First-principles data

* BaSrHf2O6 (P4/mmm), P4/mmm order with 67% unlike pairs: MACE-MPA-0 (machine-learned potential) relative energy vs. the P4/mmm ordering with 33% heteroatomic pairs 1.819 meV per atom